First-principles data

r2SCAN gives SrRhBi in P21/c a minimum anti-site pair energy of 1.51 eV.

r2SCAN+rVV10 gives pirquitasite (Ag2ZnSnS4) in I-4 a minimum anti-site pair energy of 0.56 eV.

r2SCAN gives Ca2Zn2As3 in C2/m (elements: metals) (remark: another defect is cheaper) a minimum anti-site pair energy of 2.11 eV.

r2SCAN+rVV10 gives ordered Mg0.5Hg0.5Te in I-42d (elements: metals) a minimum anti-site pair energy of -0.03 eV.

HSE06 predicts that Sr4ZrN4 in P-1 has a minimum anti-site pair energy of 1.87 eV.

r2SCAN gives Zr2TlN MAX phase a minimum anti-site pair energy of 4.08 eV.

r2SCAN gives Zr12Al8N3 in R32 (elements: metals) a minimum anti-site pair energy of 1.91 eV.

r2SCAN predicts that TaCoOs in P63/mmc has a minimum anti-site pair energy of 1.28 eV.

r2SCAN predicts that Lu2Mn2Si2C in C2/m has a minimum anti-site pair energy of 2.03 eV.

r2SCAN+rVV10 predicts that LiHoS2 in R-3m has a minimum anti-site pair energy of 0.72 eV.

r2SCAN predicts that ScAsTe in Pnma has a minimum anti-site pair energy of 1.11 eV.

r2SCAN predicts that YCuGe in P63/mmc has a minimum anti-site pair energy of 1.37 eV.